N12 run on Cu2ZnSiS4 (space group Pc), Cd substituting for Cu (site 2 of 2), 1 in 8 (remark: doubtful: it includes the strain energy of another functional's geometry) finished: energy of substitution = 2.01 eV
DFT-HSE06 run on tetragonal intermetallic Sc3CoZn2 (space group P4/mmm), neutral scandium on the cobalt site, 24 atoms per supercell finished: DOS within ~0.4 eV of E_F = 0.501 states/eV per atom, spin polarization around the Fermi energy = 0.71 %, maximum spin magnetic moment on a single atom = 1.718 Bohr magnetons
BEEF-vdW run on monoclinic silicon diselenide (SiSe2) (space group P21/c), silicon-site iridium (site 2 of 2), substituted fraction x = 1/8 (remark: doubtful) finished: total magnetization of the cell = 1 Bohr magnetons
DFT-r2SCAN run on monoclinic cobalt ditelluride (CoTe2) (space group C2/m) finished: minimum interatomic distance = 2.512 angstrom
TM run on tetragonal intermetallic ScCuGa2 (space group P4/mmm) finished: DOS within ~0.4 eV of E_F = 0.492 states/eV per atom
DFT-PBEsol run on monoclinic Y6PSe3S2 (space group C2/m), (010) surface plane, d_slab = 11.8 Å finished: DOS within ~0.2 eV of E_F = 0.423 states/eV per atom
DFT-PBEsol run on tetragonal Sc2FeAl4Ge2 (scandium iron aluminum germanide) (space group I4/mmm) finished: atomic volume = 16.7 Å³ per atom
DFT-HSE06 run on tetragonal intermetallic TaV5Rh2 (space group P-4m2), neutral rhodium on the vanadium site (site 1 of 2), 32 atoms per supercell finished: DOS within ~0.4 eV of E_F = 0.572 states/eV per atom
r2SCAN+SOC run on tetragonal ordered SrMg0.5Zn0.5 (space group P4/mmm), (110) surface plane, d_slab = 13.7 Å finished: electron work function = 2.72 eV
r2SCAN+D3(BJ)-ATM run on orthorhombic TaRhP (tantalum rhodium phosphide) (space group Pnma), (001) surface plane, d_slab = 7.1 Å finished: DOS within ~0.2 eV of E_F = 0.671 states/eV per atom
optB86b-vdW run on chalcopyrite AgAlSe2 (space group I-42d), Cd substituting for Ag, 1 in 10 (remark: doubtful: it includes the strain energy of another functional's geometry) finished: energy of substitution = 0.57 eV
DFT-r2SCAN run on hexagonal intermetallic Y6RhIn2 (space group P-62m), neutral yttrium on the indium site, 27-atom simulation cell, with respect to the elemental phases finished: defect formation enthalpy ΔH_f = 1.63 eV
DFT-HSE06 run on hexagonal CaVB4 (calcium vanadium boride) (space group P6/mmm), (11-20) surface plane, d_slab = 7.6 Å (remark: doubtful: it includes the strain energy of another functional's geometry) finished: surface energy per unit area = 2.08 J/m^2
r2SCAN+rVV10 run on cubic vanadium(III) fluoride (VF3) (space group Pm-3m), neutral fluorine self-interstitial, 32 atoms per supercell (remark: doubtful: the cell isn't fully relaxed) finished: DOS within ~0.4 eV of E_F = 0.703 states/eV per atom, spin polarization around the Fermi energy = 95.98 %, total magnetization of the cell = 15 Bohr magnetons, maximum spin magnetic moment on a single atom = 1.586 Bohr magnetons
DFT-r2SCAN run on tetragonal intermetallic Ca2Pt3InGa4 (space group P-4m2), neutral indium on the calcium site, 30 atoms per supercell finished: DOS within ~0.4 eV of E_F = 0.416 states/eV per atom
DFT-r2SCAN run on SrCaIr4In4 (space group Cmmm) finished: heat of formation = -0.42 eV/atom